- Al3Ru6NbTi2 (space group P-3m1): r²SCAN density of states within about 0.4 eV of the Fermi level 0.688 states/eV per atom
- SnSiGe2 (space group Pmm2), neutral vacancy on the Ge sublattice (V_Ge) (site 3 of 6), pure-element reservoirs, 32-atom supercell: LDA (remark: doubtful: it includes the strain energy of another functional's geometry) formation energy 2.62 eV
- ReMo2NbS8 (space group Pmm2), Se replacing S (Se_S) (next to 1 Mo and 2 Re), sublattice concentration 1/16: rVV10 (remark: doubtful: the cell isn't fully relaxed) substitution energy 0.42 eV
- Ti3Ir4In (space group P4/mmm), Ge substituting for In, 1 in 4: HSE06 density of states within about 0.4 eV of the Fermi level 0.349 states/eV per atom
- Y4Mg5Sr (space group P4/mmm), Lu replacing Y (Lu_Y) (next to 8 Mg and 6 Y), sublattice concentration 1/16: HSE12s density of states within about 0.4 eV of the Fermi level 0.830 states/eV per atom
- Rh2CaBa3O9 (space group P-3m1): r²SCAN density of states within about 0.4 eV of the Fermi level 0.306 states/eV per atom, spin polarisation near the Fermi level -84.08 %, largest spin moment on one atom 0.985 μB
- Cu2RuTa (space group I4/mmm): PET-MAD-S 1.6 (machine-learned potential) formation energy -0.08 eV per atom
- NiCoFe(001) surface (space group Pnma), 7.4 Å thick layer: HSE06 work function 4.02 eV